Simulation summary

Formula  Symmetry  System  Theory  Remark  Result
tetragonal GeHf2  I4/mcm  under uniaxial strain of -1.5% in the [110] direction  DFT (PBEsol)  doubtful  density of electronic states g(E) within roughly 0.2 eV on either side of the Fermi level 0.403 states/eV per atom
Ga3Al5As8  Cm  -  HSE06@PBE  -  calculated bandgap 1.80 eV
orthorhombic AlCuTa  Imma  -  DFT (r2SCAN)  -  ρ 10.50 g/cc; ⟨d_NN⟩ 2.601 Å; a 4.914 Å; unit-cell parameter b 5.048 Å; c-axis length 6.925 Å; ⟨d_NN⟩ (Ta site, 16-fold coordination) 2.936 Å
Zr2Pt2Te3Se5  Pm  -0.8% uniaxial strain along [010]  rev-vdW-DF2  -  volume per atom 25.0 Å3/atom